Simulation summary

1. AlCoSi (space group #216): r2SCAN volume 13.5 Å³/atom
2. Mg2Zn3Al (space group R-3m): r2SCAN lattice constant a 5.208 Å, lattice constant c 12.77 Å, density 4.513 g/cm³, mean distance to the nearest neighbour 2.754 Å, shortest distance from Zn to its first shell of neighbours 2.604 Å, longest distance from Zn to its first shell of neighbours 2.606 Å